Simulation summary

HSE06 on r2SCAN geometries gives an O atom (bonded to 2 In and 2 Ga at 1.84 to 2.36 Å) in amorphous In-Ga-O with In:Ga = 3:1 (pristine, quenched model 6) (remark: such values missed their lab check; a learned potential made the glass) a C_Q (e²qQ/h) of ¹⁷O of -2.72 MHz.